Within CCSD(T)//ωB97X-D3(BJ), the Br⁺ + Cd + 2e⁻ channel in the electron ionization of gas-phase CdBr (remark: not checked against measurements) is found to have a minimum energy thermochemically required for the reaction at 0 K of 13.05 eV.
the gas-phase dissociative electron attachment e⁻ + ZrH(NHMe)3 → Zr(NHMe)3 + H⁻ was studied in r²SCAN-D4//ωB97X-D3(BJ) (remark: not checked against measurements), where its minimum energy thermochemically required for the reaction at 0 K equals 2.37 eV.
the gas-phase DEA reaction IrOF3 + e⁻ → IrF3⁻ + O was studied in B2GP-PLYP-D3(BJ)//ωB97X-D3(BJ) (remark: not checked against measurements; a ground state's spin is unsure), where its minimum energy thermochemically required for the reaction at 0 K equals 1.41 eV.
Within ωB97M-V//ωB97X-D3(BJ), the gas-phase reaction of N(OH) with a free electron to produce N and the OH⁻ anion (remark: not checked against measurements) is found to have a minimum energy thermochemically required for the reaction at 0 K of 1.44 eV.
the gas-phase DEA reaction C3F6 + e⁻ → CF3CCF2⁻ + F (parent molecule: hexafluoropropene) was studied in r²SCAN-D4//ωB97X-D3(BJ) (remark: not checked against measurements), where its minimum energy thermochemically required for the reaction at 0 K equals 2.15 eV.
Within PBE0-D3(BJ)//ωB97X-D3(BJ), the gas-phase ion-pair formation e⁻ + Ru(EtCp)Me(CO)2 → Ru(EtCp)(CO)2⁺ (rearranged) + CH3⁻ + e⁻ (remark: not checked against measurements) is found to have a minimum energy thermochemically required for the reaction at 0 K of 9.02 eV.
Within CCSD(T)//ωB97X-D3(BJ), the gas-phase dissociative electron attachment e⁻ + MnH(CO)2 → Mn(CO)2 + H⁻ (remark: not checked against measurements; a ground state's spin is unsure; spin-contaminated) is found to have a minimum energy thermochemically required for the reaction at 0 K of 1.78 eV.
the gas-phase dissociative ionization e⁻ + TiPhCl3 → TiPhCl2⁺ (rearranged) + Cl + 2 e⁻ was studied in ωB97M-V//ωB97X-D3(BJ) (remark: not checked against measurements), where its minimum energy thermochemically required for the reaction at 0 K equals 11.67 eV.
Within r²SCAN-D4//ωB97X-D3(BJ), the gas-phase ion-pair formation e⁻ + B(CH2SiMe3)Cl2 → B(CH2SiMe3)Cl⁺ + Cl⁻ + e⁻ (remark: not checked against measurements) is found to have a minimum energy thermochemically required for the reaction at 0 K of 7.66 eV.
the gas-phase dissociative electron attachment e⁻ + Mg(NMe2)(OH) → Mg(OH) + NMe2⁻ was studied in r²SCAN-D4//ωB97X-D3(BJ) (remark: not checked against measurements), where its minimum energy thermochemically required for the reaction at 0 K equals 2.14 eV.
the dipolar dissociation (DD) channel e⁻ + IrCl(CO)2 → Cl⁻ + [Ir(CO)2]⁺ + e⁻ (gas phase) was studied in CCSD(T)//ωB97X-D3(BJ) (remark: not checked against measurements; a ground state's spin is unsure), where its minimum energy thermochemically required for the reaction at 0 K equals 8.85 eV.
the gas-phase dissociative ionization e⁻ + Mo(NtBu)Me2 → MoMe2⁺ + NtBu + 2 e⁻ was studied in ωB97M-V//ωB97X-D3(BJ) (remark: not checked against measurements), where its minimum energy thermochemically required for the reaction at 0 K equals 11.73 eV.